Calculated properties

Within r2SCAN+D3(BJ), PbHgSeTe (P63mc) is found to have a mean electron mass of 0.38 m_e.